DFT results

[PBE] Fe3Co2Ni [Cmmm], (010) surface, 17.5 Å film: surface energy per unit area = 2.29 J/m2
[PBEsol] Hg [P63/mmc], (11-20) surface, 21.1 Å film: surface energy per unit area = 0.27 J/m2
[LDA] TiMo [Cmmm], (010) surface, 4.6 Å film: surface energy per unit area = 2.59 J/m2
[WC] ZrS (10-10) [#194], 11.6 Å film (remark: doubtful: it includes the strain energy of another functional's geometry): surface energy per unit area = 1.33 J/m2
[LDA] rutile SnO2 [P42/mnm], (100) surface, 7.1 Å film (remark: doubtful: it includes the strain energy of another functional's geometry): surface energy per unit area = 1.57 J/m2
[PBE] L12 LaPd3 (1 1 1), 12.2 Å film: surface energy per unit area = 1.08 J/m2
[r²SCAN+D3(BJ)] α-Al2O3 (10-11) [#167], 9.9 Å film: surface energy per unit area = 2.76 J/m2 [expt.: Al2O3 (R-3c): mean surface energy = 1 J/m² (from equilibrium with liquid nickel, sessile drop)]
[PET-OMAD-S+D3(BJ) (machine-learned potential)] Na6PbO5 (1 0 0) [#107], 11.7 Å film: surface energy per unit area = 1.31 J/m2
[PW91] In (10-11) [#166], 5.8 Å film (remark: doubtful: it includes the strain energy of another functional's geometry): surface energy per unit area = 0.30 J/m2 [expt.: In (I4/mmm): mean surface energy = 0.674 J/m² (high temperature, near melting point)]
[LDA] AuSn4 (1 1 0) [#68], 8.5 Å film: surface energy per unit area = 0.60 J/m2
[PBEsol] MnSn2 (1 0 1) [#140], 8.2 Å film: surface energy per unit area = 0.98 J/m2
[optB88-vdW] IrTe2 (1 1 0) [#12], 9.3 Å film: surface energy per unit area = 1.12 J/m2
[PBEsol] Mg2AsCl [R3m], (11-20) surface, 10.9 Å film: surface energy per unit area = -0.04 J/m2
[PBEsol] WRh3 (0001) [#194], 4.4 Å film (remark: doubtful: it includes the strain energy of another functional's geometry): surface energy per unit area = 2.81 J/m2
[r2SCAN] cubic BaCl2 (1 1 1), 8.4 Å film: surface energy per unit area = 0.22 J/m2
[PBEsol] SrCaTi2O6 (1 0 0) [#121], 5.4 Å film: surface energy per unit area = 0.92 J/m2